Computed values

low-density a-InGaZnO4 (ρ = 5.24 g/cm³), Ga atom (bonded to 4 O; 3.09 Å from the defect) at interstitial H (charge -1; as H on metal; nearest metals Ga at 1.5 Å, Ga at 2.8 Å, Zn at 3.0 Å, Ga at 3.1 Å and Zn at 3.7 Å) by r2SCAN (remark: not checked against measurements; a learned potential made the glass; usually not the lowest form at this charge; without the cell's charged background, about 0.2 eV higher per unit of positive charge; with the core hole its sign may differ) -> initial-state contribution to the Ga 1s binding energy shift from the average over Ga atoms in the defect-free film -0.43 eV, Ga 1s binding energy shift in the initial-state approximation, relative to the same atom without the defect -0.10 eV